At the rev-vdW-DF2 level, W3MoSe5Te3 (space group P3m1) ([11-20]–[0001] shear strain: +4.5%) (remark: doubtful) shows a hole mass (harmonic mean over directions) of 1.301 m_e.

At the rev-vdW-DF2 level, GaB5N6 (space group P-62m) (-2.4% biaxial strain parallel to (11-20)) shows a hole mass (harmonic mean over directions) of 0.964 m_e, an energy relative to the unstrained cell of 13.34 meV/atom and a mean in-plane stress, positive in tension of -9.314 GPa.

According to optB88-vdW, Sr3ZrTi2O9 (space group P-3m1) ([11-20]–[0001] shear strain: +1.5%) has a hole mass (harmonic mean over directions) of 1.203 m_e.

At the PBE level, LaScO3 (space group C2/m) (at 9 GPa) (remark: doubtful) shows a hole mass (harmonic mean over directions) of 2.507 m_e.

At the PBEsol level, RbV2O5 (space group Pmmn) (remark: doubtful: the gap is so narrow that the bands may be inverted) shows a hole mass (harmonic mean over directions) of 4.439 m_e.

According to PBEsol, Ba3HfTi2O9 (space group Amm2) (+2% [001] uniaxial strain) (remark: doubtful) has a hole mass (harmonic mean over directions) of 1.591 m_e.

At the PBEsol level, a 2D sheet of ZrSSe (strained +0.8% along both in-plane axes) shows a hole mass (harmonic mean over directions) of 0.197 m_e, an energy relative to the unstrained cell of 1.264 meV/atom and a mean in-plane stress, positive in tension of 0.681 N/m.

At the rev-vdW-DF2 level, SnZnTe2 (space group P-6m2) (remark: doubtful: the gap is so narrow that the bands may be inverted) shows a hole mass (harmonic mean over directions) of 0.302 m_e.

At the PBE level, Hf2ZrTiO8 (space group C222) ((001)-plane biaxial strain: +1.5%, cell clamped out of plane) (remark: doubtful) shows a hole mass (harmonic mean over directions) of 2.311 m_e.

According to TASK, WMoSe4 (space group P-6m2) (-1.6% biaxial strain parallel to (0001)) has a hole mass (harmonic mean over directions) of 0.891 m_e.

According to PBEsol, Ba2ZrTiO6 (space group P4/mmm) (under uniaxial strain of +1% in the [001] direction, other dimensions fixed) (remark: doubtful) has a hole mass (harmonic mean over directions) of 1.169 m_e.

According to PBEsol, Sr2HfZrO6 (space group Amm2) (remark: doubtful) has a hole mass (harmonic mean over directions) of 1.314 m_e.